Computed values

| crystal | system | theory | remark | result |
|---|---|---|---|---|
| Ru(0001) (clean surface) | reaction [C4H9S]* + AlMe2(OiPr) → Me* + [C4H9S]AlMe(OiPr)* (AlMe2(OiPr) = isopropoxodimethylaluminium) at a full inhibitor layer of butanethiol (bound by BuSH → C4H9S* + ½ H2; 5.7 per nm²), less one molecule per cell,, lateral cell area: 1.57 nm² | r2SCAN+rVV10 | not checked against measurements; the top may be a constrained point on the way into the layer | ΔE‡ relative to the separated reactants -0.47 eV |
| methylated amorphous SiO2 with 2.8 Si-CH3/nm² and 1.4 OH/nm² (model of SiOCH) | reaction [C3H8Si]H* + RuO4 → [C3H8Si]ORuO2(OH)* at a full inhibitor layer of (dimethylamino)trimethylsilane (bound by SiMe3(NMe2) + H* → SiC3H9* + C2H7N; 0.7 per nm²), lateral cell area: 1.45 nm² | HSE06-D3(BJ)//r2SCAN+rVV10 | not checked against measurements; an unconfirmed saddle; one patch of a glass that a learned potential made; the slab may have a lower form | ΔE‡ relative to the separated reactants 0.67 eV; activation energy from the adsorbed state 1.36 eV |
| W(110) (clean surface) | reaction [C2H3O2]* + MoF6 → F* + [C2H3O2]MoF5* at a full inhibitor layer of acetic acid (bound by AcOH → C2H3O2* + ½ H2; 7.4 per nm²), lateral cell area: 1.48 nm² | optB88-vdW//r2SCAN+rVV10 | not checked against measurements | ΔE‡ relative to the separated reactants 1.78 eV; reaction energy before product desorption, relative to the separated reactants -0.68 eV |
| β-Si3N4(0001) with 6.0 OH and 6.0 NH per nm² | reaction O-H* + Ru(tmm)(CO)3 → O-Ru(CO)3(tmm·H)* (Ru(tmm)(CO)3 = tricarbonyl(trimethylenemethane)ruthenium) at a full inhibitor layer of (dimethylamino)trimethylsilane (bound by SiMe3(NMe2) + H* → SiC3H9* + C2H7N; 2.0 per nm²), less one molecule per cell,, 1.50 nm² cell | r2SCAN+rVV10 | not checked against measurements; the slab has a lower form | ΔE‡ relative to the separated reactants 0.74 eV; activation energy from the adsorbed state 1.44 eV; transition-state energy difference between the inhibited and uninhibited surfaces (inhibited − uninhibited, each at its best site) -0.10 eV; reaction energy before product desorption, relative to the separated reactants -0.62 eV |
| non-crystalline Al2O3 with 7.2 surface OH groups per square nanometer | reaction O-H* + Hf(NMe2)4 → O-Hf(NMe2)3* + HNMe2 (Hf(NMe2)4 = tetrakis(dimethylamido)hafnium) at a full inhibitor layer of acetylacetone (enol) (bound by Hacac + OH* → C5H7O2* + H2O; 3.6 per nm²), less one molecule per cell,, lateral cell area: 1.11 nm² | r2SCAN+rVV10 | not checked against measurements; an unconfirmed saddle; one patch of a glass that a learned potential made; the slab has a lower form | ΔE‡ relative to the separated reactants 0.47 eV; activation energy from the adsorbed state 1.27 eV |
| hydroxylated monoclinic ZrO2 (-111) surface with a bridging OH density of 4.5 nm⁻² | reaction O-H* + Mo(NtBu)2(NMe2)2 → O-Mo(NtBu)2(NMe2)* + HNMe2 (Mo(NtBu)2(NMe2)2 = bis(tert-butylimido)bis(dimethylamido)molybdenum), lateral cell area: 1.33 nm² | HSE06-D3(BJ)//r2SCAN+rVV10 | r2SCAN+rVV10 missed its lab check on barriers; a lower path may exist | ΔE‡ relative to the separated reactants -1.62 eV |
| clean TiN(100) surface | reaction Ru(EtCp)2 → C14H17Ru* + H* (by C-H scission, on the surface's metal atoms; Ru(EtCp)2 = bis(ethylcyclopentadienyl)ruthenium) at a full inhibitor layer of 3-hexyne (bound by hexyne → C6H9* + ½ H2; 2.8 per nm²), less one molecule per cell,, lateral cell area: 1.78 nm² | rev-vdW-DF2//r2SCAN+rVV10 | not checked against measurements; its electronic state is in doubt | ΔE‡ relative to the separated reactants 1.03 eV; activation energy from the adsorbed state 1.93 eV; transition-state energy difference between the inhibited and uninhibited surfaces (inhibited − uninhibited, each at its best site) 0.55 eV |